Simulation summary

compound & space group & method & average volume per atom [Å3/atom] \\
\hline
PbGe3 & P-6m2 & PBEsol & 27 \\